Computed values

formula	case	method	remark	result
amorphous HfO2 surface with 6.7 nm⁻² OH, modified by OH→Br replacement at 0.8 nm⁻²	recoil ejection of HfBr from the surface, center-of-mass impulse on HfBr along the outward normal, with its Hf atom 2.37 Å below the highest atom and 6 Hf-O bonds to the substrate, cell area 1.19 nm², T = 0 K	r2SCAN molecular dynamics	not checked against measurements; it probably comes clear as an ion, and the cost of making it neutral is counted; may be off, as the trajectory didn't conserve energy well; it passes close to another atom; a learned potential made the glass; the threshold for a recoil of one of its atoms alone could be quite different	recoil ejection threshold for Hf leaving as HfBr(OH)4 15.1 eV
(100) surface of TiN, initially bare, where 5.6 N per nm² are each replaced by 3 F	recoil ejection of TiF from the surface, collective outward surface-normal kick of TiF, 1 Ti-N and 3 Ti-F substrate bonds, Ti 0.74 Å below the highest atom, 0.71 nm² cell, 0 K	r2SCAN molecular dynamics	not checked against measurements; the threshold for a recoil of one of its atoms alone could be quite different	threshold energy for recoil ejection 9.15 eV; ratio of the recoil energy threshold to the removal energy with atoms held fixed 1.08
(110) surface of molybdenum, initially bare, with 1.2 fluorine atoms added per square nanometer	recoil ejection of MoF from the surface, kick along the outward normal to the group MoF as a whole with ligands that it shared with its neighbours, which has 10 Mo-Mo and 2 F-Mo bonds to the surface and whose Mo lies 1.48 Å below the highest atom, 0.84 nm² cell at 0 K	r2SCAN molecular dynamics	this method missed its lab check on differences between elements' cohesive energies; the threshold for a recoil of one of its atoms alone could be quite different	threshold energy for recoil ejection 8.77 eV; ratio of the recoil energy threshold to the removal energy with atoms held fixed 1.02